Within DFT-PBEsol, the band of the bend of CH bonded to two C (mixed with the rock of CH3 bonded to O; the 2nd highest in wavenumber of 8 such; 2 modes per cell) at the reacting site after the step O-H* + SiPh(OMe)3 → O-SiPh(OMe)2* + MeOH on α-cristobalite SiO2(101) slab bearing 4.9 single silanols (≡Si-OH) per square nanometer of surface (1.6 nm² cell) (remark: such values missed their lab check in r2SCAN+rVV10; another conformer than in r2SCAN+rVV10; the product may have lower forms) is found to have a mean harmonic wavenumber weighted by IR intensity of 1161 cm⁻¹.

Within DFT-PBEsol, the band of the C-H stretch of CH3 bonded to N (the 2nd highest in wavenumber of 3 such; one mode per cell) at the reacting site after the step N-H* + Hf(NMe2)4 → N-Hf(NMe2)3* + HNMe2 on amorphous Si3N4 with 4.3 NH2/nm² and 4.3 NH/nm² (1.2 nm² cell) (remark: such values missed their lab check in r2SCAN+rVV10; one small patch, and a learned potential made the glass; the product may have lower forms) is found to have a harmonic frequency ω of 2916 cm⁻¹.

The band of the Ga-O stretch of OH bonded to Ga (one mode per cell) at the reacting site before the step O-H* + O-SiMe2(NMe2)* → (O)2SiMe2* + HNMe2 (earlier: SiMe2(NMe2)2 binds at O-H and loses NMe2 as HNMe2) on amorphous InGaZnO4 with 6.9 OH per nm² (1.2 nm² cell) was studied in r2SCAN+rVV10 (remark: such values missed their lab check in r2SCAN+rVV10; one small patch, and a learned potential made the glass), where its harmonic frequency ω equals 620 cm⁻¹.

The band of the bend of CH bonded to two C and Ru (mixed with the skeletal bend at CH bonded to two C and Ru; the 5th highest in wavenumber of 7 such; 3 modes per cell) at the reacting site after the step Ru(chd)(CO)3 → Ru(chd)(CO)2* + CO (chd = 1,3-cyclohexadiene) on hydroxyl-terminated α-Al2O3(0001) (15.3 μ-OH/nm²) (1.4 nm² cell) was studied in rev-vdW-DF2 (remark: such values missed their lab check in r2SCAN+rVV10; the product may have lower forms), where its mean harmonic wavenumber weighted by IR intensity equals 987 cm⁻¹.

Within rev-vdW-DF2, the band of the up-and-down vibration of H bonded to three Mo (mixed with the in-plane vibration of H bonded to three Mo; one mode per cell) at the reacting site after the step Et* → CH2=CH2* + H* (earlier: Et is adsorbed alone) on bare Mo(110) surface (1.1 nm² cell) (remark: such values missed their lab check in r2SCAN+rVV10; the product may have lower forms) is found to have a harmonic frequency ω of 1163 cm⁻¹.

The band of the C-H stretch of CH3 bonded to N (one mode per cell) at the reacting site after the step Hf(NMe2)4 → Hf(NMe2)3* + NMe2* on GaN(10-10) (bare) (1.0 nm² cell) was studied in DFT-PBEsol (remark: the product may have lower forms), where its harmonic frequency ω equals 3013 cm⁻¹.